r2SCAN+rVV10 predicts that iron-doped tetragonal Hf0.5Zr0.5O2 (space group P42/nmc) with Fe on 6.25% of its cation sites and compensating vacancies on 1.56% of its O sites (zero pressure, one Hf15Zr15Fe2O63 SQS) (remark: the cell is held, and may deform if free) has a mean Born effective charge of Fe of 3.45 e, a mean Born effective charge of Hf of 5.29 e, a mean Born effective charge of Zr of 5.38 e and a mean Born effective charge of O of -2.65 e.